{"formula": "elementary step cyclo[C(C(CH2)2)CH(O)CHC(CH)CHCH]* + O* -> cyclo[C(C(CH2)2)CH(O)CHC(C)CHCH]* + OH* on the Ru(0001) surface", "xc": "rev-vdW-DF2", "carbon-hydrogen distance in the activated complex (bond being broken) [Å]": 1.49, "H-O bond length in the transition state (forming bond) [Å]": 1.26, "ν‡ (magnitude of the imaginary frequency, fixed slab) [cm⁻¹]": 1611, "net Bader charge of the adsorbate at the transition state [e]": -2.07, "ZPE correction to the forward barrier [eV]": -0.14}